Task: estimate the r2SCAN meta-GGA result for cubic IrSi2 (space group Fm-3m).
Answer: K0 201 GPa

Q: What does r2SCAN meta-GGA give for rhombohedral As2Fe4Ni3Rb (space group R-3m)?
A: The K0 is 77 GPa.